formula	space group	theory	net magnetization [μB per atom]
Sr2ZnTeO6	C2/m	DFT-r2SCAN	0.00
NaZnSb	No. 129	DFT-r2SCAN	0.00
PdSb6P	No. 166	DFT (LDA)	0.00
Ti2MoGe2	No. 127	DFT-r2SCAN	0.00